formula  space group  functional  density of electronic states at εF [per eV per atom]
intermetallic ScZr4In5  P4/mmm, no. 123  r2SCAN meta-GGA  0.58
Nb2BC  Cmcm  r2SCAN meta-GGA  0.34